DFT results

PBE+rVV10L run on PtOTe (#156) (remark: doubtful) finished: density of states within about 0.2 eV of the Fermi level = 0.107 states/eV per atom
DFT (PBEsol) run on B2 cobalt aluminide (#221), at 6 GPa finished: density of states within about 0.2 eV of the Fermi level = 0.375 states/eV per atom
MS2 run on Hf3Zr2N5 (#166) finished: density of states within about 0.2 eV of the Fermi level = 0.322 states/eV per atom
DFT (PBEsol) run on ZrVN2 (P4/mmm), +0.75% uniaxial strain along [110] finished: density of states within about 0.2 eV of the Fermi level = 0.744 states/eV per atom, mean Fermi velocity = 4.160 10⁵ m/s, spin polarisation near the Fermi level = 35.19 %, largest spin moment on one atom = 0.745 μB, energy relative to the unstrained cell = 0.945 meV/atom, uniaxial stress, positive in tension = 3.861 GPa